{"formula": "Rh-Ni-Cu compound Rh4NiCu5", "sg": "P3m1", "xc": "MACE-MPA-0 (machine-learned potential)", "elastic constant C44 [GPa]": 56.14, "Poisson's ratio from the Hill-averaged bulk and shear moduli": 0.326, "longitudinal sound velocity vl (polycrystalline) [km s⁻¹]": 5.165, "shear sound speed (polycrystalline) [km s⁻¹]": 2.627, "θD^el [K]": 372.8}
{"formula": "ordered In0.4Sc0.6N", "sg": "R3m", "xc": "MACE-MPA-0 (machine-learned potential)", "elastic constant C44 [GPa]": 35.53, "Poisson's ratio from the Hill-averaged bulk and shear moduli": 0.348, "longitudinal sound velocity vl (polycrystalline) [km s⁻¹]": 6.113, "shear sound speed (polycrystalline) [km s⁻¹]": 2.954, "θD^el [K]": 398.4}
{"formula": "Ir-Ag compound Ir5Ag", "sg": "P4/mmm", "xc": "MACE-MPA-0 (machine-learned potential)", "elastic constant C44 [GPa]": 85.56, "Poisson's ratio from the Hill-averaged bulk and shear moduli": 0.312, "longitudinal sound velocity vl (polycrystalline) [km s⁻¹]": 4.632, "shear sound speed (polycrystalline) [km s⁻¹]": 2.421, "θD^el [K]": 327.5}
{"formula": "Fe-Co-Mn-Ni compound Fe6Co2MnNi", "sg": "P4mm", "xc": "MACE-MPA-0 (machine-learned potential)", "elastic constant C44 [GPa]": 132.1, "Poisson's ratio from the Hill-averaged bulk and shear moduli": 0.291, "longitudinal sound velocity vl (polycrystalline) [km s⁻¹]": 5.819, "shear sound speed (polycrystalline) [km s⁻¹]": 3.161, "θD^el [K]": 463.5}